Calculated properties

YSc2N3 (C2/m) by DFT-LDA (remark: doubtful: it includes the strain energy of another functional's geometry) -> total energy with respect to the Immm-ordered phase -5.919 meV atom⁻¹
Sc₂InN₃ (C2/m) by optB88-vdW (remark: doubtful: it includes the strain energy of another functional's geometry) -> total energy with respect to the Immm-ordered phase -4.049 meV atom⁻¹
Hf3TiO8 (Pmmm) by LAK (remark: doubtful: it includes the strain energy of another functional's geometry) -> total energy with respect to the Immm-ordered phase 9.718 meV atom⁻¹
Ge3SiO8 (Pmmm) by rigid-ion Morse (force field) -> total energy with respect to the Immm-ordered phase 1.026 meV atom⁻¹
Hf3SiO8 (Immm), Imm2 order by r2SCAN meta-GGA -> total energy with respect to the Immm-ordered phase 0.000 meV atom⁻¹
Y₂InN₃ (C2/c) by PET-OMat-S (machine-learned potential) -> total energy with respect to the Immm-ordered phase 2.043 meV atom⁻¹
ordered Sn₀.₂₅Si₀.₇₅O₂ (Pmmm) by rigid-ion Morse (force field) -> total energy with respect to the Immm-ordered phase 9.167 meV atom⁻¹
Hf₂TiN₃ (C2/m), C2/m order by WC (remark: doubtful: it includes the strain energy of another functional's geometry) -> total energy with respect to the Immm-ordered phase 1.352 meV atom⁻¹
Na3F2Cl (Immm), Imm2 order by r2SCAN meta-GGA -> total energy with respect to the Immm-ordered phase 0.000 meV atom⁻¹
Zr2NbN3 (C2/c) by PW91 (remark: doubtful: it includes the strain energy of another functional's geometry) -> total energy with respect to the Immm-ordered phase -2.061 meV atom⁻¹
Sc₂GaN₃ (C2/m) by DFT (PBE) -> total energy with respect to the Immm-ordered phase 0.269 meV atom⁻¹
ordered Ge₀.₂₅Si₀.₇₅O₂ (Pmm2) by PBE0 (remark: doubtful: it includes the strain energy of another functional's geometry) -> total energy with respect to the Immm-ordered phase 3.294 meV atom⁻¹
TaNb2C3 (C2/c) by PW91 (remark: doubtful: it includes the strain energy of another functional's geometry) -> total energy with respect to the Immm-ordered phase 0.588 meV atom⁻¹
Mg₂ZnO₃ (C2/m) by DFT (PBE) -> total energy with respect to the Immm-ordered phase 0.940 meV atom⁻¹
Bi₂TaSbO₈ (Pmmm) by AM05 (remark: doubtful: it includes the strain energy of another functional's geometry) -> total energy with respect to the Immm-ordered phase -19.20 meV atom⁻¹